Simulation summary

Q: What does hybrid DFT (HSE06) give for Rh substituting for Zr (Rh$_{Zr}$) in baddeleyite (ZrO$_2$) (charge -2, spin 1/2, about C1 symmetry, nucleus: Zr with 7 O at 1.98 to 2.27 Å, 3.26 Å from the atom with the most spin) (remark: hardly checked against measurements for such a metal; this charge is never the stable one; the isotropic part is numerically unsure by about 3 MHz; the isotropic part lacks core polarization)?
A: The smallest-magnitude principal value of the ⁹¹Zr hyperfine tensor is 1.73 MHz, the ⁹¹Zr hyperfine interaction tensor eigenvalue of second-largest magnitude is 1.92 MHz and the ⁹¹Zr hyperfine interaction tensor eigenvalue of greatest magnitude is 2.78 MHz.